DFT results

bare Ru(0001), H2O adsorbed on a full inhibitor layer of diethyl sulfide (bound by Et2S → C2H5S* + C2H5*; 2.5 per nm²), 1.57 nm² cell | r2SCAN+rVV10 (remark: the reference surface relaxed to a lower form) | Δμz of the cell on adsorption, with z along the outward normal and positive meaning positive end outward 0.02 e Å | work function change upon adsorption -0.03 eV | zero-point vibrational energy correction to E_ads 0.08 eV | adsorption entropy from harmonic vibrational frequencies at 250 °C and 1 bar -145 J/(mol K)
clean Mo(110) surface, reaction [O]* + Mo(cht)(CO)3 → [O]Mo(cht)(CO)2* + CO (Mo(cht)(CO)3 = tricarbonyl(cycloheptatriene)molybdenum) at a full inhibitor layer of acetic acid (bound by AcOH → C2H3O* + O* + ½ H2; 3.9 per nm²), 1.54 nm² periodic slab, gas held at 10 Pa | transition-state theory on optB88-vdW//r2SCAN+rVV10 (remark: not checked against measurements; a spectator ligand has slipped on or left its metal; from a constrained structure, not a true saddle; with estimated vibrations) | log10 of the back-reaction rate constant in s⁻¹ at 250 °C 7.9
AlN(0001), with NH2 on three in four of the top Al atoms and NH3 on the rest, carrying the product of N-H* + MoO2(acac)2 → N-MoO(OH)(acac)2*, reaction MoO(OH)(acac)2* + H2 → MoHO(OH)(acac)* + Hacac, 1.00 nm² cell, gas at 10 Pa | transition-state theory on rev-vdW-DF2//r2SCAN+rVV10 (remark: not checked against measurements; an unconfirmed saddle; the polar slab has an unscreened field; the precursor's own reaction is doubtful; the saddle covers only part of the step; with estimated vibrations) | log10 of the back-reaction rate constant in s⁻¹ at 250 °C 5.6 | log10 of the reaction probability per impingement at T = 250 °C -10.5
bare W(110), MoCl5 adsorbed on a full inhibitor layer of FC6H4NH2 (bound by FC6H4NH2 → C6H5NF* + ½ H2; 2.7 per nm²), 1.48 nm² cell, gas at 10 Pa | transition-state theory on r2SCAN+rVV10 (remark: not checked against measurements; each molecule is taken to wait as the bound ion; it binds more strongly between the inhibitors; the adsorbed precursor is ionized, so this holds only at about one per cell; with estimated vibrations) | base-10 logarithm of the equilibrium fractional coverage of the intact adsorbate at 400 °C, without reactions -0.4
clean TiN(100) surface, tricarbonyl(1,3-cyclohexadiene)ruthenium adsorbed on a full inhibitor layer of ethanol (bound by EtOH → C2H5O* + ½ H2; 6.7 per nm²), less one molecule per cell,, 1.78 nm² periodic slab model | transition-state theory on optB88-vdW//r2SCAN+rVV10 (remark: not checked against measurements; with estimated vibrations) | Arrhenius desorption activation energy of the intact molecule at 250 °C 0.74 eV | log10(k_des/s⁻¹) for molecular desorption at 150 °C 9.2 | log10(k_des/s⁻¹) for molecular desorption at 250 °C 10.9 | log10(k_des/s⁻¹) for molecular desorption at 350 °C 12.0
methylated amorphous SiO2 (a model of SiOCH), with 2.8 Si-CH3 and 1.4 OH per nm², carrying the product of O-H* + Ru(dmpd)2 → O-Ru(dmpd)* + Hdmpd, reaction Ru(dmpd)* + H2 → RuH(dmpd)* + H* (with that H on an atom that held the fragment), 1.45 nm² periodic slab, gas held at 10 Pa | transition-state theory on HSE06-D3(BJ)//r2SCAN+rVV10 (remark: not checked against measurements; one patch of a glass that a learned potential made; the precursor's own reaction is doubtful; the slab may have a lower form) | base-10 logarithm of the unimolecular rate constant from the adsorbed state in s⁻¹ at 250 °C 4.0
amorphous Ta2O5 with 4.7 OH per nm², carrying the product of Ru(PhEt)(Et-chd) → RuC8H12* + C8H10* (and then C8H10 leaves to the gas), reaction Ru(Et-chd)* + H2 → RuH(Et-chd·H)*, 1.27 nm² periodic slab, gas held at 10 Pa | transition-state theory on optB88-vdW//r2SCAN+rVV10 (remark: not checked against measurements; a barrierless path may exist; a lower path may exist; includes a rearrangement of the surface; one patch of a glass that a learned potential made; the precursor's own reaction is doubtful; the slab has a lower form; with estimated vibrations) | base-10 logarithm of the unimolecular rate constant from the adsorbed state in s⁻¹ at 250 °C 5.7
non-crystalline Al2O3 with 7.2 surface OH groups per square nanometer, reaction O-H* + HfCl4 → O-HfCl3* + HCl at a full inhibitor layer of bis(dimethylamino)dimethylsilane (bound by SiMe2(NMe2)2 + H* → SiC4H12N* + C2H7N; 1.8 per nm²), 1.11 nm² periodic slab, gas held at 10 Pa | transition-state theory on rev-vdW-DF2//r2SCAN+rVV10 (remark: not checked against measurements; a lower path may exist; from a constrained structure, not a true saddle; one patch of a glass that a learned potential made; the slab has a lower form; the top may be a constrained point on the way into the layer; with estimated vibrations) | base-10 logarithm of the unimolecular rate constant from the adsorbed state in s⁻¹ at 250 °C 4.0
hydroxylated rutile SnO2(110) with terminal and bridging OH at 4.7 and 4.7 per nm² respectively, reaction O-H* + MoCl5 → O-MoCl4* + HCl at a full inhibitor layer of (dimethylamino)trimethylsilane (bound by SiMe3(NMe2) + H* → SiC3H9* + C2H7N; 2.3 per nm²), 1.29 nm² periodic slab, gas held at 10 Pa | transition-state theory on r2SCAN+rVV10 (remark: not checked against measurements; a higher saddle may lie on the way; from a constrained structure, not a true saddle; sensitive to the slab's thickness; with estimated vibrations) | log10 of the site-normalised net rate (s⁻¹) at 250 °C, parallel reactions not considered -14.7 | log10 of the site-normalised net rate (s⁻¹) at 400 °C, parallel reactions not considered -11.6 | log10 of the site-normalised net rate (s⁻¹) at 550 °C, parallel reactions not considered -9.5
bare Co(0001), reaction C2H3O2* → C2H3O* + O* at a full inhibitor layer of acetic acid (bound by AcOH → C2H3O2* + ½ H2; 6.8 per nm²), 1.47 nm² cell | transition-state theory on optB88-vdW//r2SCAN+rVV10 (remark: r2SCAN+rVV10 missed its lab check on layers' densities and losses; faster ways of decomposing weren't searched; other bonds change too; the product can fall back, so it assumes a further step that takes 1 s; the products may lie far above their lowest places; with estimated vibrations) | log10 of the site-normalised net rate (s⁻¹) at 150 °C, parallel reactions not considered -11.3 | log10 of the site-normalised net rate (s⁻¹) at 250 °C, parallel reactions not considered -9.2 | log10 of the site-normalised net rate (s⁻¹) at 350 °C, parallel reactions not considered -7.7 | log10 of the site-normalised net rate (s⁻¹) at 450 °C, parallel reactions not considered -6.7
Ge(100)-(2×1), with one H on each dimer atom, reaction Ge-H* + SnCl4 → Ge-SnCl3* + HCl, 1.28 nm² cell, gas at 10 Pa | transition-state theory on optB88-vdW//r2SCAN+rVV10 (remark: r2SCAN+rVV10 missed its lab check on sticking probabilities; an approximate top, which may be no true saddle) | base-10 logarithm of the unimolecular rate constant from the adsorbed state in s⁻¹ at 250 °C 4.2
clean Cu(111) surface, reaction Ru(EtCp)(dmpd) → C14H19Ru* + H* (by C-H scission; Ru(EtCp)(dmpd) = (2,4-dimethylpentadienyl)(ethylcyclopentadienyl)ruthenium) at a full inhibitor layer of butanethiol (bound by BuSH → C4H9S* + ½ H2; 6.1 per nm²), 1.48 nm² periodic slab, gas held at 10 Pa | transition-state theory on r2SCAN+rVV10 (remark: not checked against measurements; a surface atom is drawn up, over an unknown barrier; from a constrained structure, not a true saddle; includes a rearrangement of the surface; the inhibitors move aside, over an unknown barrier; with estimated vibrations) | Arrhenius activation energy for reaction from the adsorbed state (250 °C) 4.34 eV | log10 of the prefactor of the reaction from the adsorbed state in s⁻¹ at 250 °C 14.1 | base-10 logarithm of the unimolecular rate constant from the adsorbed state in s⁻¹ at 250 °C -27.8 | log10 of the reaction probability per impingement at T = 250 °C -43.7
Si0.5Ge0.5(100)-(2×1), with one H on each dimer atom, reaction Si-H* + HfCp(NMe2)3 → Si-NMe2* + HfH(C5H5)(NMe2)2 (HfCp(NMe2)3 = (cyclopentadienyl)tris(dimethylamido)hafnium), 1.22 nm² cell, gas at 10 Pa | transition-state theory on r2SCAN+rVV10 (remark: this method missed its lab check on sticking probabilities; one random arrangement of the alloy; with estimated vibrations) | log10 of the prefactor of the reaction from the adsorbed state in s⁻¹ at 250 °C 12.6 | base-10 logarithm of the unimolecular rate constant from the adsorbed state in s⁻¹ at 250 °C 3.3
OH-terminated a-MoO3 (4.1 OH/nm²) as a model for molybdenum native oxide, reaction O-H* + MoCl5 → O-MoCl4* + HCl at a full inhibitor layer of (dimethylamino)trimethylsilane (bound by SiMe3(NMe2) + H* → SiC3H9* + C2H7N; 2.7 per nm²), less one molecule per cell,, 1.46 nm² periodic slab model | HSE06-D3(BJ)//r2SCAN+rVV10 (remark: not checked against measurements; from a constrained structure, not a true saddle; one patch of a glass that a learned potential made; the products lie above the transition state) | transition-state energy referenced to the reactants at infinite separation -0.34 eV | TS energy on the inhibited surface relative to that on the uninhibited surface, each at its best site -0.22 eV
Si(110):H with one Si–H bond per top-layer atom, tricarbonyl(trimethylenemethane)ruthenium adsorbed, 1.25 nm² periodic slab model | r2SCAN+rVV10 | d(O_ads–Si_surf), shortest 3.54 angstrom
wurtzite CoO(0001) with 5.7 bridging OH per nm² (a model of cobalt's native oxide), tricarbonyl(trimethylenemethane)ruthenium adsorbed on a full inhibitor layer of ethanol (bound by EtOH + OH* → C2H5O* + H2O; 5.7 per nm²), 1.40 nm² cell | r2SCAN+rVV10 (remark: not checked against measurements) | molecular ΔE_ads (negative for binding) -0.38 eV
amorphous HfO2 with 6.7 OH nm⁻² after the reaction O-H* + MoOF4 → O-MoOF3* + HF, reaction MoOF3* + H2 → MoHOF2* + HF, 1.19 nm² periodic slab model | optB88-vdW//r2SCAN+rVV10 (remark: not checked against measurements; an unconfirmed saddle; one patch of a glass that a learned potential made; the precursor's own reaction is doubtful) | ETS − EIS, with the adsorbed state as initial state (IS) 1.02 eV | transition-state energy referenced to the reactants at infinite separation 0.92 eV
bare cubic TaN(100), distorted, pentakis(dimethylamido)tantalum adsorbed on a full inhibitor layer of aniline (bound by aniline → C6H6N* + ½ H2; 3.9 per nm²), 1.54 nm² cell | r2SCAN+rVV10 (remark: not checked against measurements; its electronic state is in doubt; the ideal slab's distortion is peculiar to this cell) | molecular ΔE_ads (negative for binding) -0.72 eV
clean Pt(111) surface, MoCl5 adsorbed on a full inhibitor layer of butanethiol (bound by BuSH → C4H9S* + ½ H2; 5.4 per nm²), less one molecule per cell,, 1.67 nm² periodic slab model | transition-state theory on r2SCAN+rVV10 (remark: not checked against measurements; the inhibitors move aside, over an unknown barrier; with estimated vibrations) | Arrhenius desorption activation energy of the intact molecule at 400 °C 1.65 eV | lg(A/s⁻¹) for desorption of the undissociated molecule, T = 400 °C 18.2 | log10(k_des/s⁻¹) for molecular desorption at 250 °C 2.3 | log10(k_des/s⁻¹) for molecular desorption at 400 °C 5.8 | log10(k_des/s⁻¹) for molecular desorption at 550 °C 8.1
amorphous WO3 with 4.1 OH per nm² (a model of tungsten's native oxide), reaction O-H* + HfCl4 → O-HfCl3* + HCl at a full inhibitor layer of trimethoxy(propyl)silane (bound by Si(nPr)(OMe)3 + H* → SiC5H13O2* + CH4O; 2.0 per nm²), less one molecule per cell,, 1.46 nm² cell | rev-vdW-DF2//r2SCAN+rVV10 (remark: not checked against measurements; an unconfirmed saddle; one patch of a glass that a learned potential made) | transition-state energy referenced to the reactants at infinite separation -0.01 eV | ETS − EIS, with the adsorbed state as initial state (IS) 1.29 eV | TS energy on the inhibited surface relative to that on the uninhibited surface, each at its best site 0.60 eV
hydroxylated w-ZnO(0001) with 5.6 bridging OH nm⁻², reaction [C6H6N]* + Hf(NMe2)4 → NMe2* + [C6H6N]Hf(NMe2)3 (Hf(NMe2)4 = tetrakis(dimethylamido)hafnium) at a full inhibitor layer of aniline (bound by aniline + OH* → C6H6N* + H2O; 4.9 per nm²), less one molecule per cell,, 1.44 nm² periodic slab, gas held at 10 Pa | transition-state theory on HSE06-D3(BJ)//r2SCAN+rVV10 (remark: not checked against measurements; a higher saddle may lie on the way; a surface atom is drawn up, over an unknown barrier; in the adsorbed product the ligand only bridges to the surface; no saddle was found; other bonds change too; the polar slab has an unscreened field; the products lie above the transition state; with estimated vibrations) | log10 of the site-normalised net rate (s⁻¹) at 150 °C, parallel reactions not considered -35.5 | log10 of the site-normalised net rate (s⁻¹) at 250 °C, parallel reactions not considered -28.2 | log10 of the site-normalised net rate (s⁻¹) at 350 °C, parallel reactions not considered -23.3
clean Ir(111) surface, reaction HfCp(NMe2)3 → Hf(NMe2)3* + C5H5* (HfCp(NMe2)3 = (cyclopentadienyl)tris(dimethylamido)hafnium), 1.02 nm² periodic slab model | rev-vdW-DF2//r2SCAN+rVV10 (remark: not checked against measurements) | reaction energy to the adsorbed products, relative to the separated reactants -2.97 eV
hydroxylated monoclinic ZrO2(-111) facet bearing 4.5 bridging OH groups per square nanometer, H2 adsorbed on a full inhibitor layer of ethanol (bound by EtOH + OH* → C2H5O* + H2O; 4.5 per nm²), 1.33 nm² periodic slab model | HSE06-D3(BJ)//r2SCAN+rVV10 (remark: r2SCAN+rVV10 missed its lab check on layers' densities and losses) | molecular ΔE_ads (negative for binding) -0.14 eV
H/4H-SiC(0001) (one H on every first-layer Si), reaction Ru(PhEt)(Et-chd) → Ru(PhEt)* + Et-chd (Ru(PhEt)(Et-chd) = (1-ethyl-1,4-cyclohexadiene)(ethylbenzene)ruthenium), 0.98 nm² periodic slab model | rev-vdW-DF2//r2SCAN+rVV10 (remark: not checked against measurements; on the hexagonally stacked one of this polytype's two terraces) | reaction energy to the adsorbed products, relative to the separated reactants 0.24 eV | energy of the separated products relative to the separated reactants 0.72 eV | energy required to desorb the gaseous product 0.47 eV